Computed values

HISS gives Zr2Ti2SiGe [Imma] a density of states within about 0.4 eV of the Fermi level of 0.549 states/eV per atom and an energy of mixing from ZrTiSi and ZrTiGe in the P4/nmm structure of -1.491 meV/atom.
WC gives half-Heusler NbIrGe [F-43m, #216] (remark: doubtful) a hole mass (harmonic mean over directions) of 0.668 m_e.
DFT-LDA gives GeSb2Se2Te2 [R-3m] (-2% biaxial strain in the (10-10) plane) a density of states within about 0.2 eV of the Fermi level of 0.187 states/eV per atom, an energy relative to the unstrained cell of 6.468 meV/atom and a mean in-plane stress, positive in tension of -1.700 GPa.
DFT (PBEsol) predicts that Rh [P63/mmc] (remark: doubtful) has a mean Fermi velocity of 4.115 10⁵ m/s.
DFT-LDA gives CsLiZnF6 [P312, #149] (remark: doubtful: it relaxed to a cell whose proportions differ from the given one's by over 8%) a lowest optical phonon at the zone centre (negative if imaginary) of 77.26 cm⁻¹.
HSE06 hybrid DFT gives SrWS4 [I4_1/a, #88] a density of 4.154 g/cm³, a mean distance to the nearest neighbour of 2.339 Å, a lattice constant a of 6.355 Å, a lattice constant c of 15.82 Å and a mean distance from the Sr site to its 8 nearest neighbours of 3.166 Å.
HISS+SOC predicts that Sr3Lu4O9 [R32, #155] (same cell size and shape as Ba3Lu4O9) has a calculated smallest direct gap of 5.226 eV.
As measured, MoAl3 (phase not stated) has a band gap of 0 eV (metallic, no gap). rSCAN predicts that MoAl3 [P63/mmc] has a calculated band gap of 0.00 eV.
HSE06 hybrid DFT predicts that MgPt2Al [I4/mmm, #139] has an energy of formation of -1.09 eV/atom.
DFT (PBEsol) predicts that Rb2Cs2ThO4 [C2/m, #12] has a calculated smallest direct gap of 1.955 eV.
Experimentally, Si0.5Ge0.5 (alloy, amorphous) has an optical gap of 1.43 eV (film, hydrogenated a-Si,Ge:H, about 50 at.% Ge, magnetron sputtered, Tauc plot). GFN1-xTB (tight binding) predicts that zinc-blende SiGe [F-43m, #216] (+1% axial strain in the [110] direction) has a calculated band gap of 0.29 eV.
DFT-LDA gives PCl3 [P6_3, #173] (under an applied pressure of 0.5 GPa) a lowest optical phonon at the zone centre (negative if imaginary) of 65.77 cm⁻¹.
r2SCAN meta-GGA gives BaSrZn4 [P6/mmm] a density of states within about 0.2 eV of the Fermi level of 0.755 states/eV per atom, a Drude plasma energy (mean over directions) of 4.827 eV, a Drude plasma energy (in the basal plane) of 5.388 eV, a Drude plasma energy (along c) of 3.440 eV, a resistivity times mean free path, ρλ (mean over directions) of 13.32 10⁻¹⁶ Ω m² and a resistivity times mean free path, ρλ (in the basal plane) of 10.57 10⁻¹⁶ Ω m².
PET-OMat-S (machine-learned potential) predicts that MoCu3 [Pm-3m, #221] (remark: not the ground state) has an energy of formation of 0.47 eV/atom.
DFT (PBEsol) gives LiTaN2 [I-42d, #122] a bulk modulus of 79 GPa.
HSE06 hybrid DFT predicts that MgTiPt2 [P4/mmm, #123] has a net moment of 0.19 μB/atom.